Simulation summary

At the rev-vdW-DF2//r2SCAN+rVV10 level, PH3 adsorbed on dried amorphous SiO2, with strained, exposed Si and 1.4 free OH per nm² (1.45 nm² cell) (remark: not checked against measurements; one patch of a glass that a learned potential made; the slab has a lower form) shows an energy of molecular adsorption, with negative values meaning bound of -0.61 eV.